Q: What does DFT (r2SCAN) give for CuNdSi (space group P63/mmc, hexagonal)?
A: The Im ε_inter at ħω = 3 eV is 9.1 and the Im ε_inter at ħω = 5 eV is 10.

Task: estimate the DFT (r2SCAN) result for GaCuPdNi (space group I-4m2, tetragonal).
Answer: (ρλ)_max (worst transport axis) 13.7 ×10⁻¹⁶ Ω m²

Q: What does DFT (r2SCAN) give for In3Zr3Hf2 (space group Immm, orthorhombic)?
A: The N_5d(EF) of Hf in states/(eV·Hf atom) is 0.90, the N_4d(EF) of Zr in states/(eV·Zr atom) is 0.99, the N_5s(EF) of In in states/(eV·In atom) is 0.011 and the N_5p(EF) of In in states/(eV·In atom) is 0.18.

Task: estimate the r2SCAN+rVV10 result for K3Sc2PaTe6 (space group C2/m).
Answer: dNN(Sc–Te) 2.98 Å, dNN(Pa–Te) 3.10 Å and dNN(K–Te) 3.40 Å